Simulation summary

r2SCAN+D3(BJ)-ATM predicts that Cu2InSeS2 (Cc, no. 9) has a formation energy of -0.53 eV/atom.